Computed values

Formula  Space group  System  Theory  Donor depth below Ec [eV]  Defect acceptor level above the valence band edge [eV]  Distance of the deepest charge transition level from the closer band edge [eV]
tetragonal MgIn2SnAs4 (magnesium indium tin arsenide)  I-42m  interstitial Cl atom  r²SCAN+rVV10, against HSE06's band edges  0.09  0.82  0.09